First-principles data

Compound; System; Method; Remark; Nuclear quadrupole coupling constant C_Q of ⁶⁷Zn [MHz]; Asymmetry ηQ of the quadrupole coupling tensor
amorphous InGaZnO4 of low density (4.75 g/cm³); "Zn atom (bonded to 3 O; to 4 O without the defect; 2.94 Å from the defect) at interstitial H (charge +1; as a hydroxyl; nearest metals Ga at 2.4 Å, In at 2.7 Å, Zn at 2.9 Å, In at 2.9 Å and Zn at 3.2 Å)"; DFT (r2SCAN); "such values missed their lab check; a learned potential made the glass"; 48.5; 0.46